Calculated properties

With r2SCAN + one-dimensional multiphonon theory with HSE06 coupling, we obtain for a pair made of a Ga monovacancy and a H interstitial defect in monoclinic Ga2O3 (4-fold O-coordinated Ga site, mean distance 1.84 Å, total magnetic moment 1 μB for q = -1 and 0 μB for q = -2, metastable configuration for q = -2) (remark: the host also self-traps holes; from an extrapolated curve; other routes probably dominate; near or past the s-wave limit, so it only shows fast capture; such values missed their lab check badly, and real capture can be far faster) a direct multiphonon capture cross-section at 300 K (hole capture at charge -2) of 3e-14 cm². Calculations on a substitutional As impurity at the Zr site in monoclinic ZrO2 (net spin moment: 0 μB for charge +1, 1 μB for charge 0) with HISS + one-dimensional multiphonon theory with HSE06 coupling (remark: one charge is never the lowest (negative U); one vibration describes it poorly; the carrier changes its orbital on the way; the host also self-traps holes; depends on where the coupling is taken; such values missed their lab check badly, and real capture can be far faster) yield a direct multiphonon capture cross-section at 300 K (hole capture at charge 0) of 2.8e-19 cm². Calculations on a pair made of a substitutional Sn impurity and a C interstitial defect in diamond cubic Si (Fd-3m) (net spin moment: 0 μB for charge 0, 1 μB for charge -1) with HISS + one-dimensional multiphonon theory with HSE06 coupling (remark: such values missed their lab check badly, and real capture can be far faster) yield a direct multiphonon capture cross-section at 300 K (electron capture at charge 0) of 4.8e-14 cm². With HSE06 + one-dimensional multiphonon theory, we obtain for a pair made of a substitutional Ge impurity at the Ga site and a Ga monovacancy in wurtzite GaN (net spin moment: 3 μB for charge +1, 2 μB for charge 0) (remark: the spin is unsure; from an extrapolated curve; such values missed their lab check badly, and real capture can be far faster) a direct multiphonon capture cross-section at 300 K (hole capture at charge 0) of 1.2e-15 cm², a direct multiphonon capture cross-section at 150 K (hole capture at charge 0) of 1.1e-15 cm², a direct multiphonon capture cross-section at 450 K (hole capture at charge 0) of 1.3e-15 cm², a direct multiphonon capture coefficient at 300 K (hole capture at charge 0) of 1.2e-08 cm³/s and an activation energy of the capture cross-section near 300 K (hole capture at charge 0) of 0.01 eV. Calculations on a substitutional vanadium impurity at the Mg site in periclase (MgO) (net spin moment: 2 μB for charge +1, 3 μB for charge 0) with HSE06 + one-dimensional multiphonon theory (remark: other routes probably dominate; such values missed their lab check badly, and real capture can be far faster) yield a direct multiphonon capture cross-section at 300 K (electron capture at charge +1) of 1.8e-20 cm², a direct multiphonon capture cross-section at 150 K (electron capture at charge +1) of 2.4e-20 cm², a direct multiphonon capture cross-section at 450 K (electron capture at charge +1) of 2.6e-20 cm², a direct multiphonon capture coefficient at 300 K (electron capture at charge +1) of 3.5e-13 cm³/s and an activation energy of the capture cross-section near 300 K (electron capture at charge +1) of 0.01 eV. Calculations on a pair made of a Si monovacancy and a H interstitial defect in quartz (SiO2) (P3_221) (μ_tot(q = 0) = 1 μB, μ_tot(q = -1) = 0 μB, q = -1 in a metastable atomic configuration) with r2SCAN + one-dimensional multiphonon theory with HSE06 coupling (remark: the carrier changes its orbital on the way; depends on where the coupling is taken; such values missed their lab check badly, and real capture can be far faster) yield a direct multiphonon capture cross-section at 300 K (electron capture at charge 0) of 1.5e-19 cm². With HSE06 + one-dimensional multiphonon theory, we obtain for a substitutional Cu impurity at the La site in hexagonal La2O3 (net spin moment: 2 μB for charge +2, 1 μB for charge +1) (remark: it has rearranged away from the named sites; the same atoms are lower as another defect; the host also self-traps holes; from an extrapolated curve; such values missed their lab check badly, and real capture can be far faster) a direct multiphonon capture cross-section at 300 K (hole capture at charge +1) of 9.4e-18 cm², a direct multiphonon capture cross-section at 150 K (hole capture at charge +1) of 1.6e-18 cm², a direct multiphonon capture cross-section at 450 K (hole capture at charge +1) of 2.1e-17 cm², a direct multiphonon capture coefficient at 300 K (hole capture at charge +1) of 7.3e-11 cm³/s and an activation energy of the capture cross-section near 300 K (hole capture at charge +1) of 0.06 eV. With DD-r2SCAN + one-dimensional multiphonon theory with HSE06 coupling, we obtain for Tc on Sn's site in rutile SnO2 (P42/mnm) (net spin 1 μB at charge +2 and 2 μB at charge +1) (remark: such values missed their lab check badly, and real capture can be far faster) a direct multiphonon capture cross-section at 300 K (hole capture at charge +1) of 7.2e-19 cm². With HSE06 + one-dimensional multiphonon theory, we obtain for a vacancy of As in zinc-blende AlAs (F-43m) (net spin 1 μB at charge +2 and 0 μB at charge +1) (remark: one charge is never the lowest (negative U); other routes probably dominate; such values missed their lab check badly, and real capture can be far faster) a direct multiphonon capture cross-section at 300 K (hole capture at charge +1) of 3.8e-22 cm², a direct multiphonon capture cross-section at 150 K (hole capture at charge +1) of 7.5e-24 cm², a direct multiphonon capture cross-section at 450 K (hole capture at charge +1) of 1.6e-21 cm², a direct multiphonon capture coefficient at 300 K (hole capture at charge +1) of 4.6e-15 cm³/s and an activation energy of the capture cross-section near 300 K (hole capture at charge +1) of 0.11 eV. Calculations on a substitutional Te impurity at the O site in bixbyite In2O3 (Ia-3) (μ_tot(q = +6) = 0 μB, μ_tot(q = +5) = 1 μB, q = +6 in a metastable atomic configuration) with HSE06 + one-dimensional multiphonon theory (remark: it has rearranged away from the named sites; a lower state was found; one charge is never the lowest (negative U); an unsure charge correction; one vibration describes it poorly; from an extrapolated curve; other routes probably dominate; such values missed their lab check badly, and real capture can be far faster) yield a direct multiphonon capture cross-section at 300 K (electron capture at charge +6) of 2.7e-16 cm², a direct multiphonon capture cross-section at 150 K (electron capture at charge +6) of 3.6e-17 cm², a direct multiphonon capture cross-section at 450 K (electron capture at charge +6) of 5.8e-16 cm², a direct multiphonon capture coefficient at 300 K (electron capture at charge +6) of 6.9e-09 cm³/s and an activation energy of the capture cross-section near 300 K (electron capture at charge +6) of 0.06 eV. With r2SCAN + one-dimensional multiphonon theory with HSE06 coupling, we obtain for a pair made of a Ge monovacancy and an O interstitial defect in zincblende SiGe (atomically ordered alloy, net magnetization 1 μB/cell (q = -1), 0 μB/cell (q = -2)) (remark: the same atoms are lower as another defect; such values missed their lab check badly, and real capture can be far faster) a direct multiphonon capture cross-section at 300 K (electron capture at charge -1) of 1.7e-16 cm². Calculations on a substitutional N impurity at the O site in alpha-Al2O3 (net spin moment: 0 μB for charge +1, 1 μB for charge 0) with HISS + one-dimensional multiphonon theory with HSE06 coupling (remark: the spin is unsure; a lower electronic state was found; one vibration describes it poorly; from an extrapolated curve; other routes probably dominate; such values missed their lab check badly, and real capture can be far faster) yield a direct multiphonon capture cross-section at 300 K (electron capture at charge +1) of 1.5e-15 cm². Calculations on a substitutional Pb impurity at the Zn site in wurtzite ZnO (net spin moment: 1 μB for charge +1, 0 μB for charge 0) with HSE06 + one-dimensional multiphonon theory (remark: near or past the s-wave limit, so it only shows fast capture; such values missed their lab check badly, and real capture can be far faster) yield a direct multiphonon capture cross-section at 300 K (electron capture at charge +1) of 6.2e-13 cm², a direct multiphonon capture cross-section at 150 K (electron capture at charge +1) of 9.8e-13 cm², a direct multiphonon capture cross-section at 450 K (electron capture at charge +1) of 5e-13 cm², a direct multiphonon capture coefficient at 300 K (electron capture at charge +1) of 1.5e-05 cm³/s and an activation energy of the capture cross-section near 300 K (electron capture at charge +1) of -0.01 eV. Calculations on a Si monovacancy in zircon (ZrSiO4) (μ_tot(q = -1) = 1 μB, μ_tot(q = -2) = 0 μB, q = -1 in a metastable atomic configuration) with HSE06 + one-dimensional multiphonon theory (remark: one charge is never the lowest (negative U); from an extrapolated curve; other routes probably dominate; depends on where the coupling is taken; such values missed their lab check badly, and real capture can be far faster) yield a direct multiphonon capture cross-section at 300 K (hole capture at charge -2) of 2.5e-16 cm², a direct multiphonon capture cross-section at 150 K (hole capture at charge -2) of 1.9e-16 cm², a direct multiphonon capture cross-section at 450 K (hole capture at charge -2) of 5e-16 cm², a direct multiphonon capture coefficient at 300 K (hole capture at charge -2) of 1.5e-09 cm³/s and an activation energy of the capture cross-section near 300 K (hole capture at charge -2) of 0.03 eV. With r2SCAN + one-dimensional multiphonon theory with HSE06 coupling, we obtain for a Ru interstitial defect in 4H-SiC (P6_3mc) (net spin moment: 0 μB for charge +2, 1 μB for charge +1) (remark: the carrier changes its orbital on the way; other routes probably dominate; such values missed their lab check badly, and real capture can be far faster) a direct multiphonon capture cross-section at 300 K (hole capture at charge +1) of 5.2e-24 cm². Calculations on a substitutional Ge impurity at the Cd site in sphalerite-type CdTe (net spin moment: 0 μB for charge +2, 1 μB for charge +1) with DD-r2SCAN + one-dimensional multiphonon theory with HSE06 coupling (remark: other routes probably dominate; depends on where the coupling is taken; such values missed their lab check badly, and real capture can be far faster) yield a direct multiphonon capture cross-section at 300 K (hole capture at charge +1) of 6.2e-20 cm². Calculations on a substitutional Mn impurity at the B site in cubic BAs (net spin moment: 4 μB for charge 0, 5 μB for charge -1) with r2SCAN + one-dimensional multiphonon theory with HSE06 coupling (remark: from an extrapolated curve; other routes probably dominate; such values missed their lab check badly, and real capture can be far faster) yield a direct multiphonon capture cross-section at 300 K (hole capture at charge -1) of 1.6e-21 cm². Calculations on a substitutional Rh impurity at the Hf site in HfZrO4 (Pc) (μ_tot(q = -4) = 1 μB, μ_tot(q = -5) = 0 μB, q = -4 in a metastable atomic configuration) with HISS + one-dimensional multiphonon theory with HSE06 coupling (remark: it has rearranged away from the named sites; one charge is never the lowest (negative U); the repulsion is overstated; such values missed their lab check badly, and real capture can be far faster) yield a direct multiphonon capture cross-section at 300 K (electron capture at charge -4) of 1.1e-21 cm². Calculations on a pair made of a substitutional Al impurity at the Si site and a Si-on-N antisite defect in β-Si3N4 (P6_3/m) (N site type: 3 × Si at mean 1.74 Å, spin polarization 1 μB at q = -1 and 0 μB at q = -2) with r2SCAN + one-dimensional multiphonon theory with HSE06 coupling (remark: one charge is never the lowest (negative U); the pair isn't bound at some charges; depends on where the coupling is taken; such values missed their lab check badly, and real capture can be far faster) yield a direct multiphonon capture cross-section at 300 K (electron capture at charge -1) of 1.9e-19 cm². Calculations on a substitutional Ni impurity at the Ti site in antiferrodistortive SrTiO3 (net spin moment: 1 μB for charge -1, 2 μB for charge -2) with r2SCAN + one-dimensional multiphonon theory with HSE06 coupling (remark: one charge is never the lowest (negative U); depends on the cell's size; may include a distortion of the host itself; depends on where the coupling is taken; such values missed their lab check badly, and real capture can be far faster) yield a direct multiphonon capture cross-section at 300 K (electron capture at charge -1) of 3.4e-16 cm². With DD-r2SCAN + one-dimensional multiphonon theory with HSE06 coupling, we obtain for a pair made of a substitutional In impurity at the Hf site and a substitutional Nb impurity at the Hf site in monoclinic HfO2 (net spin moment: 0 μB for charge 0, 1 μB for charge -1) (remark: such values missed their lab check badly, and real capture can be far faster) a direct multiphonon capture cross-section at 300 K (electron capture at charge 0) of 7.4e-18 cm². Calculations on a substitutional Sb impurity at the Hf site in hafnon (HfSiO4) (net spin moment: 1 μB for charge -2, 0 μB for charge -3) with DD-r2SCAN + one-dimensional multiphonon theory with HSE06 coupling (remark: one charge is never the lowest (negative U); a lower electronic state was found; one vibration describes it poorly; the repulsion is overstated; such values missed their lab check badly, and real capture can be far faster) yield a direct multiphonon capture cross-section at 300 K (electron capture at charge -2) of 2.1e-24 cm².